[r²SCAN+rVV10] fluorinated monoclinic ZrO2(-111), with 18.0 F per nm², reaction Zr* + 4 F* + CH4(g) → Zr vacancy + ZrF3(CH3)(g) + HF(g) at a top Zr atom (originally bonded to 6 F; already out on the surface, 6.4 Å from its lattice site), in a rebuilt form of the surface, 1.33 nm² cell (remark: this method missed its lab check on which materials etch; the surface has many rebuilt forms, and lower ones may exist; the surface is metastable, as it has a lower form): ΔE_rxn per atom removed (overall reaction) = 4.92 eV
[rev-vdW-DF2//r²SCAN+rVV10] α-AlF3(11-20), reaction Al* + 3 F* + 2 Zn(C2H5)2(g) → Al vacancy + AlF(C2H5)2(g) + 2 ZnF(C2H5)(g) at a top Al atom (originally bonded to 5 F), 1.39 nm² cell (remark: r2SCAN+rVV10 missed its lab check on which materials etch): ΔE_rxn per atom removed (overall reaction) = 4.80 eV